Formula  Case  Theory  Remark  ¹¹⁵In hyperfine tensor average (A_xx + A_yy + A_zz)/3 [MHz]  Weakest principal hyperfine coupling to the indium-115 nucleus [MHz]  Second-strongest principal hyperfine coupling to the indium-115 nucleus [MHz]  Principal value of A(¹¹⁵In) with the largest magnitude [MHz]
low-density a-InGaZnO4 (ρ = 5.53 g/cm³)  In atom (neighbours O at 2.08, 2.09, 2.23, 2.23 and 2.25 Å; nearest metal Zn at 3.08 Å; 2.18 Å from the defect) at an O vacancy (charge +1; the missing O was bonded to 1 In and 2 Ga; nearest metals Ga at 1.7 Å, In at 2.2 Å, Ga at 2.5 Å, Zn at 3.0 Å and Ga at 3.5 Å)  LAK on r²SCAN geometries  not checked against measurements; a learned potential made the glass; it may ionize in a larger cell; the isotropic part lacks core polarization; this form is never the stable one in HSE06  539  511  513  594